Computed values

Boltzmann equation in PET-MAD, on a structure that the potential relaxed and DFT didn't predicts that Cs$_{2}$S (Pnma) (temperature: 300) has a coherence fraction κ$_{C}$/κ$_{L}$ at room temperature (MLIP, BTE) of 28 %, a relative contribution of four-phonon processes to the scattering of heat-carrying modes at room temperature, from the Boltzmann transport equation with a machine-learned potential of 19 % and a phonon mean free path at 50% cumulative lattice thermal conductivity at room temperature (BTE, machine-learning potential) of 5.0 nm.